Computed values

According to DFT (r2SCAN), the (101) AgInLiO<sub>4</sub>Sc surface in P2<sub>1</sub>/m has a surface energy of 0.82 J/m2. According to hybrid DFT (HSE06), a neutral O vacancy in RbTaTeO6 in P4122 (O-rich) has a formation energy of 2.34 eV. According to DFT (r2SCAN), Rb2AgTaO4 in P4/mmm (elements: metals) has an energy of the cheapest swap of two unlike atoms of 2.12 eV. At the DFT (PBEsol) level, Ta12Ag6N5 in C2/m shows a shear modulus of 81 GPa and a Young's modulus of 214 GPa.